DFT results

electron-impact dissociative attachment of NFBr2 gas forming NFBr and Br⁻; r2SCAN-D4//ωB97X-D3(BJ) (remark: not checked against measurements); 0 K thermochemical threshold energy: -2.26 eV
RuSi (Pm-3m), in tension along [110], other stresses relaxed; r²SCAN (remark: past the first instability in r2SCAN); transverse strain along [001] at 22.5% tensile strain: -1.0 %; transverse strain along [001] at 25% tensile strain: -1.0 %; transverse strain along [001] at 27.5% tensile strain: -1.1 %; transverse strain along [001] at 30% tensile strain: -1.0 %
F-doped W(100) (one substitutional dopant, site 3.1 Å below the surface), F moves off-site on relaxation; BEEF-vdW on rescaled rev-vdW-DF2 geometries (remark: the same calculation in rev-vdW-DF2 missed its lab check on pure metals); substitutional formation energy E_f (μ_F from gaseous HF minus 1/2 H2, μ_W from bulk solid W): 4.69 eV; E_segr from a like site at 4.6 Å depth to this site (negative if exothermic): -0.52 eV
MoOCl4 adsorbate on a hydroxylated monoclinic HfO2(-111) surface with terminal and bridging OH coverages of 2.3 and 2.3 per nm², respectively, molecularly adsorbed at 0.76 per nm²; rev-vdW-DF2//r2SCAN+rVV10 (remark: not checked against measurements; partly dissociated, with a bond stretched by over 18%; a bond of the surface opens); E_ad (negative values indicate attraction to the surface): -2.14 eV
amorphous SiO2 with 4.1 OH per 100 Å² of surface, reaction O-H* + SiH(NMe2)3 → O-SiH(NMe2)2* + HNMe2 (SiH(NMe2)3 = tris(dimethylamino)silane) at a full inhibitor layer of (dimethylamino)trimethylsilane (bound by SiMe3(NMe2) + H* → SiC3H9* + C2H7N; 2.8 per nm²), less one molecule per cell,, 1.45 nm² of surface per supercell; r2SCAN+rVV10 (remark: an unconfirmed saddle; one patch of a glass that a learned potential made; the slab has a lower form); H–N distance of the forming or breaking bond in the activated complex: 1.06 Å; Si–O distance of the forming or breaking bond in the activated complex: 2.34 Å; O–H distance of the forming or breaking bond in the activated complex: 1.62 Å; Si–N distance of the forming or breaking bond in the activated complex: 1.88 Å
amorphous In-Ga-Zn oxide (In:Ga:Zn = 3:1:2), Zn atom (bonded to 4 O; 3.00 Å from the defect) at interstitial H (charge +1; as a hydroxyl; nearest metals Zn at 2.3 Å, Zn at 2.4 Å, In at 2.6 Å, In at 2.6 Å and In at 2.8 Å); HSE06 on r2SCAN geometries (remark: such values missed their lab check; a learned potential made the glass); zinc-67 quadrupolar coupling C_Q: 28.5 MHz
2H-MoS2 (P63/mmc), interstitial Na, with the pure elements as reservoirs; rev-vdW-DF2 with HSE06 band edges (remark: a lower state may be missing; not checked against measurements); formation energy (E_F = E_g/2): -0.23 eV; equilibrium charge state for a mid-gap Fermi level: 1 e
the reaction CH2NH2* → CHNH2* + H* on Ru(0001); harmonic transition-state theory on optB88-vdW//rev-vdW-DF2 (remark: the same calculation in rev-vdW-DF2 missed its lab check on barriers); decadic logarithm of the forward rate coefficient in s⁻¹ at 200 °C: 10.3; decadic logarithm of the forward rate coefficient in s⁻¹ at 300 °C: 10.7; decadic logarithm of the forward rate coefficient in s⁻¹ at 400 °C: 11.1; log₁₀(k_−1/s⁻¹), reverse step, per site with θ = 1 for each reacting adsorbate, T = 300 °C: 8.1